Computed values

compound  case  theory  remark  result
the reaction Mo(NH3)F* → Mo(NH2)F* + H* on Mo/N-terminated β-Mo2N(001)  -  rev-vdW-DF2  this method missed its lab check  activation energy from the adsorbed reactant 0.59 eV
bond scission of adsorbed MoO2 that gives MoO* and O* on molybdenum (110)  -  rev-vdW-DF2  this method missed its lab check; the saddle has no imaginary mode on a rigid slab; an earlier saddle may be higher  activation energy from the adsorbed reactant 0.17 eV
elementary step CH3NC(CH3)(O)NCH3* + * → CH3NC(CH3)O* + CH3N* on Ru(10-15)  -  optB88-vdW//rev-vdW-DF2  the same calculation in rev-vdW-DF2 missed its lab check  activation energy from the adsorbed reactant 0.49 eV
reaction Ta((CH3)3CN)(N(CH3)2)(NH3)* → Ta((CH3)3CN)(HN(CH3)2)(NH2)* on N-terminated ε-TaN(10-11)  -  r2SCAN+rVV10//rev-vdW-DF2  the same calculation in rev-vdW-DF2 missed its lab check  activation energy from the adsorbed reactant 1.58 eV
breakdown of N2 already adsorbed on mixed aluminum/rhodium-terminated RhAl(110) into 2 adsorbed nitrogen atoms  -  rev-vdW-DF2  this method missed its lab check; a much lower path may exist  activation energy from the adsorbed reactant 3.14 eV; apparent activation energy relative to the gas-phase reactant 2.59 eV
Ti(N(CH3)2)3 → Ti(N(CH3)2)2 + N(CH3)2 (all species adsorbed, Al3Ti(110), Al termination)  -  RPBE//rev-vdW-DF2  the program warned about an electronic state  activation energy from the adsorbed reactant 1.17 eV
surface reaction SiOC(CH3)(CHC(CH3)(O))(ads) → acac(ads) + Si(ads) on Co(0001)  acac: acetylacetonate  optB88-vdW//rev-vdW-DF2  the same calculation in rev-vdW-DF2 missed its lab check  activation energy from the adsorbed reactant 0.47 eV
surface dissociation step CH3CH2CH2CH2* + * → CH3CH2CH2CH* + H* on Al/Ir-terminated IrAl(110)  -  optB88-vdW//rev-vdW-DF2  the same calculation in rev-vdW-DF2 missed its lab check  activation energy from the adsorbed reactant 0.68 eV
the reaction PH* → H* + P* on Ir(111)  -  RPBE//rev-vdW-DF2  the saddle is mainly another motion than the bond's breaking  activation energy from the adsorbed reactant 0.42 eV
CH3NCH2(ads) → CH3NCH(ads) + H(ads) on Si-terminated Mo3Si(110)  -  RPBE//rev-vdW-DF2  -  activation energy from the adsorbed reactant 0.74 eV; apparent activation energy relative to the gas-phase reactant 0.06 eV
*COOH → *CO + *OH on the Si-terminated (10-12) facet of TaSi2  -  r2SCAN+rVV10//rev-vdW-DF2  the same calculation in rev-vdW-DF2 missed its lab check; the surface itself rearranges  activation energy from the adsorbed reactant 0.95 eV
the reaction Rh(Me-amd)* → Rh(CH3NC(CH3)NCH2)* + H* on Rh(111)  Me-amd: N,N'-dimethylacetamidinate  r2SCAN+rVV10//rev-vdW-DF2  the same calculation in rev-vdW-DF2 missed its lab check; the slab's lower magnetic state isn't used  activation energy from the adsorbed reactant 0.47 eV
surface dissociation step CH3O* + * → HCHO* + H* on N/Ti-terminated TiN(100)  -  optB88-vdW//rev-vdW-DF2  the same calculation in rev-vdW-DF2 missed its lab check  activation energy from the adsorbed reactant 1.77 eV
elementary step OCH(O)NCHO* + * → NCHO* + HCOO* on Cu(111)  -  rev-vdW-DF2  this method missed its lab check  activation energy from the adsorbed reactant 0.49 eV
reaction cyclo[CCHCHCHCH]* → CHCHCHCHC* on Si-terminated C54-TiSi2(111)  -  rev-vdW-DF2  this method missed its lab check; the surface itself rearranges  activation energy from the adsorbed reactant 1.43 eV
CH2NH2* ⟶ CHNH2* + H* at the Ni-terminated (100) facet of δ-phase Ni2Si (lattice constants b < a < c)  -  rev-vdW-DF2  this method missed its lab check  activation energy from the adsorbed reactant 0.79 eV